| Formula | Space group | Method | Remark | E_mix (ref. Pb5S2Se3 and Sn5S2Se3, both Immm) [meV/atom] |
|---|---|---|---|---|
| Pb2S2Se3Sn3 | Imm2, No. 44 | HSE06 | doubtful: the cell and its end members may not have kept one structure | 0.411 |